First-principles data

| formula | symmetry | functional | remark | formation energy [eV/atom] |
|---|---|---|---|---|
| FeGa | P6/mmm | r2SCAN+rVV10 | - | -0.10 |
| Ca2Ag3Au3Ga4 | Imm2 | GGA-PBEsol | - | -0.40 |
| Cu6SnWSe4S4 | Imm2 | HSE | - | -0.46 |
| Ca3PbS4 | P4/mmm | HSE | - | -1.87 |
| Mo5CuAl2 | P-4m2 | HSE | doubtful: it includes the strain energy of another functional's geometry | 0.00 |
| AgAlSe2O8 | C2/m | r²SCAN | - | -1.17 |
| HfVInN | P-3m1 | mBEEF | - | -0.85 |
| Y2CoPtB | P4/mmm | MS-PBEl | - | -0.43 |
| In5AlP4Bi2 | P3m1 | HSE | doubtful: it includes the strain energy of another functional's geometry | -0.18 |
| Sc3Au2Rh | P4/mmm | mBEEF | - | -1.02 |
| ZnSnPAs | I212121 | rMS-RPBEl | doubtful: it includes the strain energy of another functional's geometry | -0.16 |
| Al2S2Se | I41md | r2SCAN+D4 | - | -1.20 |